Simulation summary

PBE gives Al4GeO8 in C2/m (remark: doubtful: it includes the strain energy of another functional's geometry) a formation energy of -2.70 eV/atom. LDA gives a (010) slab of Al3CoTaTi in Amm2 (3.8 Å film) (remark: doubtful: it includes the strain energy of another functional's geometry) a surface energy of 2.05 J/m2.